crystal & space group & case & theory & result \\
\hline
Cr$_7$Mo & I4/mmm, No. 139 & (001) in-plane biaxial strain of +2% & SCAN+rVV10 & density of states within about 0.2 eV of the Fermi energy 0.626 states/eV per atom; strain-induced change in total energy 16.83 meV per atom; average in-plane stress (tensile positive) 11.21 GPa \\
PbBa$_4$Te$_5$ & I4/mmm, No. 139 & - & PBEsol & calculated band gap 1.29 eV \\